{"compound": "zircon ScVO4", "system": "-3.6% uniaxial strain along [001], other dimensions held", "method": "PET-MAD-S 1.6 (machine-learned potential)", "energy relative to the unstrained cell [meV/atom]": 16.63, "uniaxial stress, positive in tension [GPa]": -13.19}
{"compound": "Sc2InS", "space_group": "R3m", "system": "+2.25% shear strain between [0001] and [1-100]", "method": "MACE-MPA-0 (machine-learned potential)", "energy relative to the unstrained cell [meV/atom]": 1.542, "shear stress [GPa]": 1.044}
{"compound": "Ta7Mo", "space_group": "P4/mmm", "system": "-1% biaxial strain in the (001) plane", "method": "GGA-PBEsol", "remark": "doubtful", "energy relative to the unstrained cell [meV/atom]": 3.294}
{"compound": "ordered Ga0.6Al0.4P0.8Sb0.2", "space_group": "R3m", "system": "-2.25% biaxial strain in the (11-20) plane", "method": "GGA-PBEsol", "energy relative to the unstrained cell [meV/atom]": 10.34, "mean in-plane stress, positive in tension [GPa]": -3.453}
{"compound": "ScMn2Al5", "space_group": "I4/mmm", "system": "+0.8% biaxial strain in the (001) plane", "method": "PET-OMat-S (machine-learned potential)", "energy relative to the unstrained cell [meV/atom]": 1.211, "mean in-plane stress, positive in tension [GPa]": 1.750}
{"compound": "CdZnGeSe4", "space_group": "I-4", "system": "-1.5% biaxial strain in the (001) plane", "method": "r²SCAN", "energy relative to the unstrained cell [meV/atom]": 2.977, "mean in-plane stress, positive in tension [GPa]": -1.255}
{"compound": "Lu2Cu2SrPbS6", "space_group": "Amm2", "system": "+1.5% uniaxial strain along [100], other dimensions held", "method": "MACE-MPA-0 (machine-learned potential)", "energy relative to the unstrained cell [meV/atom]": 1.462, "uniaxial stress, positive in tension [GPa]": 1.444}
{"compound": "Ag2PdO2", "space_group": "Immm", "system": "-1% biaxial strain in the (010) plane", "method": "PET-MAD-S 1.6 (machine-learned potential)", "energy relative to the unstrained cell [meV/atom]": 1.221, "mean in-plane stress, positive in tension [GPa]": -1.437}
{"compound": "rutile SnO2", "system": "-1.5% biaxial strain in the (100) plane", "method": "MACE-MPA-0 (machine-learned potential)", "energy relative to the unstrained cell [meV/atom]": 4.482, "mean in-plane stress, positive in tension [GPa]": -3.825}
{"compound": "ordered Sn0.5Ge0.5Bi2Te4", "space_group": "Cm", "system": "+1.5% uniaxial strain along [010]", "method": "MACE-MPA-0+D3(BJ) (machine-learned potential)", "energy relative to the unstrained cell [meV/atom]": 0.791, "uniaxial stress, positive in tension [GPa]": 0.518}
{"compound": "In5PAs4", "space_group": "Imm2", "system": "+2.25% biaxial strain in the (100) plane, other dimensions held", "method": "r²SCAN", "energy relative to the unstrained cell [meV/atom]": 11.77, "mean in-plane stress, positive in tension [GPa]": 2.865}
{"compound": "Sr2Sc2O5", "space_group": "P4/mmm", "system": "-2.25% biaxial strain in the (100) plane, other dimensions held", "method": "MACE-MPA-0+D3(BJ) (machine-learned potential)", "energy relative to the unstrained cell [meV/atom]": 10.76, "mean in-plane stress, positive in tension [GPa]": -5.628}
{"compound": "Ga5AlAs4Sb2", "space_group": "P3m1", "system": "+2.4% biaxial strain in the (0001) plane", "method": "N12", "energy relative to the unstrained cell [meV/atom]": 11.24, "mean in-plane stress, positive in tension [GPa]": 3.103}
{"compound": "CoSnO3", "space_group": "R-3", "system": "-3% uniaxial strain along [0001]", "method": "PET-OMat-S (machine-learned potential)", "energy relative to the unstrained cell [meV/atom]": 4.877, "uniaxial stress, positive in tension [GPa]": -4.633}
{"compound": "Al3B4N6As", "space_group": "R3m", "system": "+1.6% biaxial strain in the (0001) plane", "method": "PET-MAD-S 1.6 (machine-learned potential)", "energy relative to the unstrained cell [meV/atom]": 7.260, "mean in-plane stress, positive in tension [GPa]": 7.863}
{"compound": "La2Ir4GeSi3", "space_group": "P-4m2", "system": "-2.4% biaxial strain in the (001) plane", "method": "GGA-PBEsol", "energy relative to the unstrained cell [meV/atom]": 17.72, "mean in-plane stress, positive in tension [GPa]": -6.711}
{"compound": "AgZnTe2", "space_group": "I-42d", "system": "+3% uniaxial strain along [110], other dimensions held", "method": "PET-OMat-S (machine-learned potential)", "energy relative to the unstrained cell [meV/atom]": 4.842, "uniaxial stress, positive in tension [GPa]": 1.691}
{"compound": "B19 MoPt", "system": "-1.5% biaxial strain in the (001) plane", "method": "PET-MAD-S 1.6 (machine-learned potential)", "energy relative to the unstrained cell [meV/atom]": 12.21, "mean in-plane stress, positive in tension [GPa]": -8.710}
{"compound": "Cs2PdS2", "space_group": "Cmc2_1", "system": "-3.6% biaxial strain in the (100) plane", "method": "r²SCAN", "remark": "doubtful: two programs disagree under PBEsol", "energy relative to the unstrained cell [meV/atom]": 18.83}
{"compound": "beta-MoSi2", "space_group": "P6_222", "system": "+1.6% biaxial strain in the (10-10) plane, other dimensions held", "method": "GGA-PBEsol", "energy relative to the unstrained cell [meV/atom]": 11.22, "mean in-plane stress, positive in tension [GPa]": 8.364}
{"compound": "ordered Sn0.25Ge0.5Si0.25Se2", "space_group": "P-4", "system": "-0.5% biaxial strain in the (100) plane", "method": "r²SCAN", "energy relative to the unstrained cell [meV/atom]": 0.278, "mean in-plane stress, positive in tension [GPa]": -0.257}
{"compound": "Ge3Sn8C", "space_group": "P3m1", "system": "+3% biaxial strain in the (0001) plane, other dimensions held", "method": "GFN1-xTB (tight binding)", "remark": "doubtful: it relaxed to a cell whose proportions differ from the given one's by over 8%", "energy relative to the unstrained cell [meV/atom]": 22.48, "mean in-plane stress, positive in tension [GPa]": 4.030}
{"compound": "MgAl2O4 spinel", "space_group": "Fd-3m", "system": "-0.75% uniaxial strain along [111]", "method": "rigid-ion Morse (force field)", "energy relative to the unstrained cell [meV/atom]": 0.501, "uniaxial stress, positive in tension [GPa]": -2.277}
{"compound": "GeSb4Se7", "space_group": "P-3m1", "system": "+1.5% uniaxial strain along [1-100]", "method": "r2SCAN+rVV10", "energy relative to the unstrained cell [meV/atom]": 1.370, "uniaxial stress, positive in tension [GPa]": 1.135}
{"compound": "GaB4AsSb4", "space_group": "Cm", "system": "-3.6% biaxial strain in the (001) plane", "method": "PET-OMAD-S (machine-learned potential)", "energy relative to the unstrained cell [meV/atom]": 28.76, "mean in-plane stress, positive in tension [GPa]": -7.138}
{"compound": "ordered Hf0.5Ti0.5Rh3In2", "space_group": "Amm2", "system": "-2% biaxial strain in the (001) plane", "method": "PET-MAD-S 1.6 (machine-learned potential)", "remark": "doubtful: it relaxed to a cell whose proportions differ from the given one's by over 8%", "energy relative to the unstrained cell [meV/atom]": 10.91, "mean in-plane stress, positive in tension [GPa]": -5.518}
{"compound": "La2AsPO8", "space_group": "I-4", "system": "-1% uniaxial strain along [100]", "method": "PET-OMAD-S (machine-learned potential)", "remark": "doubtful: the cells may differ in a second way, such as a distortion that only some of them made, so their differences needn't come from the stated change", "energy relative to the unstrained cell [meV/atom]": -2.021, "uniaxial stress, positive in tension [GPa]": -1.951}
{"compound": "Ba3As2Sb", "space_group": "P-62m", "system": "-1.2% biaxial strain in the (10-10) plane", "method": "r²SCAN", "energy relative to the unstrained cell [meV/atom]": 1.994, "mean in-plane stress, positive in tension [GPa]": -0.634}
{"compound": "ordered Hf2Mo0.5W0.5Pb", "space_group": "P4/mmm", "system": "+1% biaxial strain in the (100) plane", "method": "GGA-PBEsol", "remark": "doubtful", "energy relative to the unstrained cell [meV/atom]": 1.688}
{"compound": "orthorhombic CsPbBr3", "space_group": "Pnma", "system": "-0.8% uniaxial strain along [010]", "method": "MACE-MPA-0 (machine-learned potential)", "energy relative to the unstrained cell [meV/atom]": 0.148, "uniaxial stress, positive in tension [GPa]": -0.143}
{"compound": "TiCo4Al3", "space_group": "P4/mmm", "system": "+2.4% biaxial strain in the (110) plane, other dimensions held", "method": "PET-OMat-S (machine-learned potential)", "energy relative to the unstrained cell [meV/atom]": 16.18, "mean in-plane stress, positive in tension [GPa]": 8.467}
{"compound": "HfZr4Zn", "space_group": "P4/mmm", "system": "+1.5% biaxial strain in the (100) plane, other dimensions held", "method": "PET-OMat-S (machine-learned potential)", "energy relative to the unstrained cell [meV/atom]": 6.154, "mean in-plane stress, positive in tension [GPa]": 2.921}